{"compound": "3C-SiC", "system": "P substitutional on C (PC), charge +1, no free-carrier scattering, 1e20 defects/cm³, 300 K, relaxation-time approximation", "method": "HSE06 (partly with r²SCAN force constants) + T-matrix and Boltzmann transport", "remark": "the same calculation in r2SCAN missed its lab check on dopants that give free carriers; the defect's scattering is probably a little low; may not be converged in the phonon mesh", "ν at 50% cumulative κ_L [THz]": 3.8, "phonon mean-free-path threshold below which 50% of heat conduction occurs [nm]": 990}